Computed values

[GGA-PBEsol] marcasite-type RuAs2, uniaxial strain ε = +0.5% along [010]: longest Ru bond length in the first coordination shell = 2.470 angstrom
[r²SCAN] orthorhombic TaPb2ScO6 (space group Pmm2, No. 25), +2% strain along [001], no Poisson relaxation: theoretical min. direct gap = 3.224 eV
[GGA-PBEsol] Na3TaNb2O9 (space group P-3m1): theoretical min. direct gap = 1.912 eV
[PBEsol+SOC] ScGe2SbS5, nanosheet, in-plane strain: +1%, biaxial: theoretical band gap Eg = 0.70 eV
[GGA-PBE] cubic MoCaO3, under 3 GPa pressure (remark: without LO-TO splitting): maximum zone-center phonon frequency (no LO-TO splitting) = 677 cm-1
[PET-OMat-S (machine-learned potential)] WCo4Ni3 (space group P-4m2): wavenumber of the lowest-lying optical phonon at the Brillouin zone centre (negative if imaginary) = 132.5 cm-1
[GGA-PBE] FeMg2TaO6 (space group Fm-3m): total magnetic moment per atom = 0.10 μB per atom
[HSE] tetragonal MoWO6 (space group P4mm, No. 99): theoretical band gap Eg = 1.20 eV
[GGA-PBEsol] hexagonal Tl3Cl2Br (space group P-6m2, No. 187): theoretical min. direct gap = 1.747 eV
[WC] Mo2Ni (space group Fm-3m): density of electronic states g(E) within roughly 0.2 eV on either side of the Fermi level = 1.280 states/eV per atom
[GGA-PBEsol] tetragonal In3Mg2As3 (space group P4mm, No. 99) (remark: doubtful): density of electronic states g(E) within roughly 0.2 eV on either side of the Fermi level = 0.365 states/eV per atom
[HSE] trigonal GaScYN3 (space group P3m1, No. 156), -1.2% (0001) biaxial strain: theoretical band gap Eg = 1.80 eV